DFT results

## GaW₂Ti in P4/mmm
HSE results
remark: doubtful: it includes the strain energy of another functional's geometry
ΔE_f: 0.0 eV/atom

## NiNb in P4/mmm
TPSS results
ΔE_f: -0.1 eV/atom
expt.: NiNb (phase not stated): formation enthalpy -45.2 kJ/mol

## Mo₂NbTiO₆ in R3
WC results
remark: doubtful: it includes the strain energy of another functional's geometry
ΔE_f: -2.3 eV/atom

## Co₃PtRu₂Ta₂ in C2/m
GGA-PBEsol results
ΔE_f: -0.3 eV/atom

## HfMgN₂ in R3̄m
r²SCAN results
ΔE_f: -1.8 eV/atom

## ZnZrSc₂ in P4/mmm
RPA@r²SCAN results
ΔE_f: -0.2 eV/atom

## In₂CuPd₃ in P4/mmm
MACE-MPA-0 (machine-learned potential) results
ΔE_f: -0.4 eV/atom

## Zr2SiP3 in P-4m2
TM results
remark: doubtful: it includes the strain energy of another functional's geometry
ΔE_f: -1.0 eV/atom

## Zr₃ON in R3̄
BLYP results
remark: doubtful: it includes the strain energy of another functional's geometry
ΔE_f: -1.8 eV/atom

## RuSr₄N₄ in C2/c
MS0 results
remark: doubtful: it includes the strain energy of another functional's geometry
ΔE_f: -0.4 eV/atom

## Ge2Si3 in R3m
r²SCAN results
ΔE_f: 0.0 eV/atom

## Ti₂HfO₆ in P3̄1m
RPA@r²SCAN results
ΔE_f: -3.4 eV/atom

## CdPt₅ in Cmmm
r²SCAN+rVV10 results
remark: doubtful: it includes the strain energy of another functional's geometry
ΔE_f: -0.2 eV/atom

## Cu₂GeS₂Se in Imm2
r²SCAN results
ΔE_f: -0.4 eV/atom

## La₄N₂S₂Se in C2/m
GGA-PBEsol results
ΔE_f: -1.9 eV/atom

## SnHgAu₂SeTe₃ in Cm
HSE results
ΔE_f: -0.2 eV/atom